At the r²SCAN, for the best-conducting or the mean polarisation level, hexagonal Li-Mg-Ga compound Li4MgGa (P6/mmm) shows a first plasmon energy E_p (best-conducting or mean polarisation) of 3.00 eV. According to r²SCAN, PtCdSn (F-43m) has a magnetization M of 0.00 μB per atom.